methylated a-SiO₂ representing SiOCH, with surface densities of 2.8 nm⁻² for Si-CH₃ and 1.4 nm⁻² for OH, reaction Ru(dmbd)(CO)3 → Ru(dmbd)(CO)2* + CO (Ru(dmbd)(CO)3 = tricarbonyl(2,3-dimethylbutadiene)ruthenium), lateral cell area: 1.45 nm² by r2SCAN+rVV10 (remark: one patch of a glass that a learned potential made; the slab may have a lower form) -> partial charge of the reacting O atom at the transition state from Bader analysis -1.47 e, partial charge of the reacting Ru atom at the transition state from Bader analysis 0.85 e, partial charge of the reacting C atom at the transition state from Bader analysis 1.03 e
non-crystalline Al₂O₃ with 7.2 surface OH groups per square nanometer, reaction O-H* + MoCp2H2 → O-MoH2(C5H5)* + CpH (MoCp2H2 = bis(cyclopentadienyl)dihydridomolybdenum) at a full inhibitor layer of acetylacetone (enol) (bound by Hacac + OH* → C5H7O2* + H2O; 3.6 per nm²), less one molecule per cell,, lateral cell area: 1.11 nm² by r2SCAN+rVV10 (remark: an unconfirmed saddle; one patch of a glass that a learned potential made; the slab has a lower form) -> partial charge of the reacting O atom at the transition state from Bader analysis -1.31 e, partial charge of the reacting H atom at the transition state from Bader analysis 0.35 e, partial charge of the reacting Mo atom at the transition state from Bader analysis 1.62 e, partial charge of the reacting C atom at the transition state from Bader analysis -0.16 e
fluorinated anatase TiO2(101), with 5.2 terminal F and 5.2 bridging F per nm², etch step *TiF2 + HF(g) → *TiF2-F + H (on 1 F) (HF splitting its H-F bond), periodic slab with a lateral area of 1.16 nm² by r2SCAN+rVV10 (remark: charges from the smooth valence density) -> net atomic charge of the reacting O in the TS from Bader analysis -1.16 e, net atomic charge of the reacting Ti in the TS from Bader analysis 2.41 e, net atomic charge of the reacting F in the TS from Bader analysis -0.71 e, net atomic charge of the reacting H in the TS from Bader analysis 0.74 e
pristine Ru(0001), reaction [C5H7O2]* + Ru(chd)(CO)3 → [C5H7O2]Ru(chd)(CO)2* + CO (Ru(chd)(CO)3 = tricarbonyl(1,3-cyclohexadiene)ruthenium) at a full inhibitor layer of acetylacetone (enol) (bound by Hacac → C5H7O2* + ½ H2; 2.5 per nm²), less one molecule per cell,, lateral cell area: 1.57 nm² by r2SCAN+rVV10 (remark: an unconfirmed saddle) -> partial charge of the reacting O atom at the transition state from Bader analysis -1.18 e, partial charge of the reacting Ru atom at the transition state from Bader analysis 0.80 e, partial charge of the reacting C atom at the transition state from Bader analysis 0.60 e
amorphous HfO2 with 6.7 OH per nm², reaction Hf(NMe2)4 → HfC8H24N4(H)* (in which the surface's O-H bond parts, with what it took from the surface in brackets; Hf(NMe2)4 = tetrakis(dimethylamido)hafnium) at a full inhibitor layer of ethanethiol (bound by EtSH + OH* → C2H5S* + H2O; 3.3 per nm²), 1.19 nm² cell by r2SCAN+rVV10 (remark: an unconfirmed saddle; one patch of a glass that a learned potential made) -> partial charge of the reacting O atom at the transition state from Bader analysis -1.33 e, partial charge of the reacting H atom at the transition state from Bader analysis 0.59 e, partial charge of the reacting N atom at the transition state from Bader analysis -1.20 e
Cu2O(100) with 5.6 bridging OH per nm² (a model of copper's native oxide), reaction O-H* + RuCpEt(CO)2 → O-Ru(C5H5)(CO)2* + C2H6 (RuCpEt(CO)2 = dicarbonyl(cyclopentadienyl)(ethyl)ruthenium), 1.43 nm² cell by r2SCAN+rVV10 -> partial charge of the reacting O atom at the transition state from Bader analysis -1.10 e, partial charge of the reacting H atom at the transition state from Bader analysis 0.11 e, partial charge of the reacting Ru atom at the transition state from Bader analysis 0.90 e, partial charge of the reacting C atom at the transition state from Bader analysis -0.08 e
β-phase Si₃N₄(0001) covered by 6.0 OH and 6.0 NH per nm², reaction O-[C3H9Si]* + HfCl4 → O-HfCl3* + [C3H9Si]Cl at a full inhibitor layer of (dimethylamino)trimethylsilane (bound by SiMe3(NMe2) + H* → SiC3H9* + C2H7N; 2.0 per nm²), lateral cell area: 1.50 nm² by r2SCAN+rVV10 (remark: the slab has a lower form) -> partial charge of the reacting O atom at the transition state from Bader analysis -1.55 e, partial charge of the reacting Si atom at the transition state from Bader analysis 2.85 e, partial charge of the reacting Hf atom at the transition state from Bader analysis 2.57 e, partial charge of the reacting Cl atom at the transition state from Bader analysis -0.65 e
pristine Mo(110), reaction [O]* + Mo(CO)6 → [O]Mo(CO)5* + CO at a full inhibitor layer of butanoic acid (bound by nPrCOOH → C4H7O* + O* + ½ H2; 3.9 per nm²), lateral cell area: 1.54 nm² by r2SCAN+rVV10 (remark: an unconfirmed saddle) -> partial charge of the reacting O atom at the transition state from Bader analysis -1.16 e, partial charge of the reacting Mo atom at the transition state from Bader analysis 1.56 e, partial charge of the reacting C atom at the transition state from Bader analysis 1.13 e
amorphous Ta2O5 with 4.7 OH per nm², reaction Ru(tmm)(CO)3 → Ru(tmm)(CO)2* + CO (Ru(tmm)(CO)3 = tricarbonyl(trimethylenemethane)ruthenium) at a full inhibitor layer of bis(dimethylamino)dimethylsilane (bound by SiMe2(NMe2)2 + H* → SiC4H12N* + C2H7N; 3.1 per nm²), less one molecule per cell,, 1.27 nm² cell by r2SCAN+rVV10 (remark: one patch of a glass that a learned potential made; other bonds change too; the slab has a lower form) -> partial charge of the reacting O atom at the transition state from Bader analysis -1.20 e, partial charge of the reacting Ru atom at the transition state from Bader analysis 0.85 e, partial charge of the reacting C atom at the transition state from Bader analysis 1.16 e
W(110), with half a layer of O in threefold hollows (2×1), etch step *W + *OH + HF(g) → *W-F + H2O(g) (HF turning OH into H2O; once the site has reacted with 1 HF), lateral cell area of 1.13 nm² by r2SCAN+rVV10 -> TS Bader partial charge on the reacting O atom -1.20 e, TS Bader partial charge on the reacting F atom -0.76 e, TS Bader partial charge on the reacting H atom 0.75 e
hydroxylated monoclinic ZrO2(-111), with 4.5 bridging OH per nm², reaction O-H* + Ru(tmm)(CO)3 → O-Ru(CO)3(tmm·H)* (Ru(tmm)(CO)3 = tricarbonyl(trimethylenemethane)ruthenium) at a full inhibitor layer of acetic acid (bound by AcOH + OH* → C2H3O2* + H2O; 4.5 per nm²), less one molecule per cell,, 1.33 nm² cell by r2SCAN+rVV10 -> partial charge of the reacting O atom at the transition state from Bader analysis -1.24 e, partial charge of the reacting H atom at the transition state from Bader analysis 0.28 e, partial charge of the reacting Ru atom at the transition state from Bader analysis 0.98 e, partial charge of the reacting C atom at the transition state from Bader analysis -0.19 e